Calculated properties

crystal & space group & method & result \\
\hline
Cu1 Mg1 Pt1 Zn1 & #119 & r2SCAN & elastic constant (C11) 159 GPa; elastic constant (C12) 106 GPa; elastic constant (C13) 125 GPa; elastic constant (C33) 160 GPa; elastic constant (C44) 76.8 GPa; elastic constant (C66) 59.5 GPa \\
Cs1 K1 S3 Sn1 & #12 & r2SCAN+rVV10 shifted to the HSE06 gap & refractive index at 589 nm (along b) 1.99; refractive index at 589 nm (nearly perpendicular to the bc plane) 2.10; refractive index at 589 nm (at 6° from c) 2.11 \\
VP2O4Cl7 & P-1 & HSE06 & theoretical band gap 3.16 eV \\
Au3 Th2 Zn1 & #44 & r2SCAN & reflectance (450 nm) 47 %; reflectance (550 nm) 66 %; reflectance (633 nm) 64 %; reflectance (650 nm) 63 % \\
Mg1 Pd3 Sr2 Zn4 & #115 & r2SCAN & absorption of a small sphere in water (400 to 700 nm) 31 μm²/μm³; absorption of a small sphere in water (700 to 1350 nm) 4.0 μm²/μm³ \\
CsRbHgCl4 & P21/m & r2SCAN+rVV10 & hole mass (along b) 0.49 m_e; hole mass (at 2° from a) 5.5 m_e; hole mass (at 2° from the normal to the ab plane) 37 m_e \\
Mg2 Mo1 Pt9 & #123 & r2SCAN & theoretical band gap 0.00 eV \\
Br1 Cu1 Se2 & #14 & r2SCAN with spin–orbit coupling & valence spin splitting 0.00 meV; valence spin splitting coefficient α 0.00 eV Å; conduction spin splitting 0.00 meV; conduction spin splitting coefficient α 0.00 eV Å \\
Al1 Ca2 Zn1 & #225 & r2SCAN & volume 25.2 Å³ per atom \\
PbSnI4 & C2/m & HSE06 & theoretical band gap 2.55 eV \\
Ba6Ca2Ru3TaO18 & Cm & r2SCAN & volume 14.9 Å³ per atom \\
NbRh6In5 & Cmmm & r2SCAN & formation energy -0.52 eV per atom \\
Cd2 Cl9 Rb3 Sr1 & #164 & r2SCAN with spin–orbit coupling & valence spin splitting 0.00 meV; valence spin splitting coefficient α 0.00 eV Å; conduction spin splitting 0.00 meV; conduction spin splitting coefficient α 0.00 eV Å \\
Mn3 Ni12 Sb1 & #123 & r2SCAN & magnetisation 1.10 T; spin polarisation at Fermi level -25 % \\
Ca4 La1 Sr1 & #123 & r2SCAN & site moments (Sr) 0.05 μB; site moments (La) 0.61 μB \\
Br3 K2 Rb1 & #71 & r2SCAN+rVV10 & nearest neighbours (K–Br) 3.26 Å; nearest neighbours (Rb–Br) 3.33 Å \\
Ca2 La2 Rh1 & #123 & r2SCAN & mean Bader charge (Ca) 0.71 e; mean Bader charge (La) 0.53 e; mean Bader charge (Rh) -2.47 e \\
Cu1 La2 Se1 & #63 & r2SCAN+rVV10 & width of hyperbolic range 0.00 eV; mean interband ε2 from 800 to 2500 nm 31 \\
Ge1 In4 Sb2 Te1 & #121 & r2SCAN+rVV10 & band centre from the valence band top (filled shells, Ge 4p) -2.34 eV; electrons per atom (filled shells, Sb 5s) 1.5; band centre from the valence band top (filled shells, Sb 5s) -9.28 eV; electrons per atom (filled shells, Sb 5p) 3.5; band centre from the valence band top (filled shells, Sb 5p) -2.45 eV; electrons per atom (filled shells, Te 5s) 1.7 \\
Nd3SbO7 & Cmcm & r2SCAN & formation energy -3.10 eV per atom \\
Ba8 Ge1 In2 & #12 & r2SCAN & site moments (In) -0.07 μB; site moments (Ge) -0.10 μB \\
Mg2ZnO3 & P-3m1 & HSE06 & theoretical least direct gap 5.08 eV; theoretical band gap with spin-orbit coupling 4.96 eV \\
Cd2 Hg2 Te5 Zn1 & #119 & r2SCAN+rVV10 & hole mass (in the ab plane) 0.43 m_e; hole mass (along c) 0.68 m_e \\
EuHg & Pm-3m & r2SCAN & bulk modulus 42 GPa \\
Sr2GaUO6 & P21/c & r2SCAN+U shifted to the HSE06 gap & refractive index at 589 nm (along b) 2.01; refractive index at 589 nm (at 15° from c) 2.01; refractive index at 589 nm (at 21° from a) 2.02 \\
Ge1 Li2 Se4 Zn1 & #7 & r2SCAN & gap slope with pressure -2.4 meV/GPa; theoretical gap slope with log volume 0.09 eV; theoretical least direct gap slope with log volume -2.08 eV; hydrostatic bulk modulus 37.3 GPa \\
Ni2VGe & P21/m & r2SCAN & bulk modulus 159 GPa \\
Br6 Ca1 La1 Tl1 & #163 & r2SCAN shifted to the HSE06 gap with spin–orbit coupling & onset of direct absorption at 1 per μm 4.85 eV; theoretical onset above band gap 0.43 eV; onset of direct absorption at 10 per μm 5.20 eV; direct absorption at 589 nm 0.00 per μm; efficiency of an ideal solar cell 0.5 μm thick by direct absorption 0.0 % \\
Al1 Pd1 Sc4 & #216 & r2SCAN & mean Bader basin volume (Sc) 15.1 Å³; mean Bader basin volume (Pd) 33.7 Å³; mean Bader basin volume (Al) 31.1 Å³ \\
Se6 Ta2 W1 & #12 & HSE06 & theoretical band gap with spin-orbit coupling 0.00 eV \\
Ca1 Sr2 Te3 & #71 & r2SCAN+rVV10 & theoretical least direct gap 2.63 eV; theoretical band gap with spin-orbit coupling 1.74 eV \\
KHgF6 & P-1 & r2SCAN & formation energy -1.42 eV per atom \\